Task: estimate the r2SCAN result for Sr3TeS2 (P-3m1).
Answer: r2SCAN high-frequency relative permittivity 4.73

Q: What does r2SCAN give for CsCuAu2S2 (Cmcm)?
A: The r2SCAN high-frequency relative permittivity is 5.46.